When HCHO* → HCO* + H* on Ru(0001) with 3.1 Me-amd per nm² (1.59 nm² cell, Me-amd: N,N'-dimethylacetamidinate) is calculated with harmonic transition-state theory on RPBE//rev-vdW-DF2, the log10 k_fwd (s⁻¹) at 200 °C is 12.3, the log10 k_fwd (s⁻¹) at 300 °C is 12.4 and the log10 k_fwd (s⁻¹) at 400 °C is 12.5.